Computed values

An unsupported Ø 1.32 nm nanowire with [100] axial orientation, made of ScAl intermetallic (#221) (wire stoichiometry Al12Sc12, 24 atoms in the 1D unit cell) was studied in r2SCAN meta-GGA (remark: magnetic here, unlike the bulk, perhaps spuriously), where its largest atomic magnetic moment equals 0.19 μB, its lowest atomic magnetic moment (negative if opposed to the largest) equals -0.13 μB and its net sum of the atomic magnetic moments (per 24-atom cell) equals 0.24 μB.